Simulation summary

Within r2SCAN, the 90 O atoms in amorphous Ga-Zn oxide (Ga:Zn = 1:1) (defect-free, quenched sample 2) (remark: not checked against measurements; a learned potential made the glass) is found to have a standard deviation over atoms of the initial-state O 1s shift of 0.38 eV, a lowest initial-state O 1s binding-energy shift (relative to their mean) of -0.78 eV and a highest initial-state O 1s binding-energy shift (relative to their mean) of 0.87 eV.